Simulation summary

At the r2SCAN meta-GGA level, the Σ9 (7 7 10)/(-1 -1 14)[1-10] asymmetric tilt grain boundary in bcc Mo (remark: not checked against measurements) shows a work of separation of 4.42 J/m².
According to r2SCAN meta-GGA, the Σ41 (910)[001] symmetric tilt grain boundary in fcc Rh (remark: not checked against measurements) has a work of separation of 4.00 J/m².